Computed values

| Compound | Symmetry | Method | Mean Bader charge (La) [e] | Mean Bader charge (Pd) [e] | Mean Bader charge (Ga) [e] |
|---|---|---|---|---|---|
| intermetallic LaPd3Ga | Imma | DFT-r2SCAN | 1.65 | -0.65 | 0.30 |